formula  space group  case  theory  remark  γ_surf [J/m²]
Th3P4-type Ti₃N₄  -  (1 0 0) surface plane  r2SCAN  -  1.57
LiSrAsO₄  P6₃  (101̄1) surface plane  r2SCAN  -  0.72
intermetallic Nd₂Bi  I4/mmm  (0 0 1) surface plane  r2SCAN+rVV10  -  0.85
Ga4Al2P4S3  Imm2  (712) surface  r2SCAN  -  0.82
Ti₂GeO₆  P4₂/mnm  (1 1 0) surface plane  r2SCAN  -  0.71
silver zinc indium telluride AgZn₂InTe₄  I4̄  (1 1 0) surface plane  r2SCAN+rVV10  -  0.49
zirconium osmium platinum antimonide Zr₂OsPtSb₂  P4̄m2  (0 0 1) surface plane  PBEsol  -  1.80
lead scandium sulfide PbSc₂S₄  Pnma  (1 0 0) surface plane  r2SCAN  -  0.41
cobalt beryllium boride Co₃Be₄B₂  P6̄2m  (213̄1) surface plane, ISPIN = 1  r2SCAN  -  2.38
platinum iridium selenide Pt₄IrSe₄  P2₁/c  (1 0 3̄) surface plane  r2SCAN  -  0.61
tungsten nickel boride WNiB₂  Pnma  (0 0 1) surface plane, ISPIN = 1  r2SCAN  -  2.50
P₄O₆Se  P2₁/c  (0 0 1) surface plane  r2SCAN+rVV10  -  0.14
SbAsTe₂Se  P3m1  (011̄3) surface plane  r2SCAN+rVV10  -  0.33
yttrium beryllium boride YBeB  P6̄m2  (112̄1) surface plane  r2SCAN  -  1.68
calcium iridium silicide CaIrSi  P4/nmm  (0 0 1) surface plane  r2SCAN  -  0.51
strontium palladium oxide SrPdO₃  Pnma  (0 1 0) surface plane  r2SCAN+rVV10  may be polar  1.48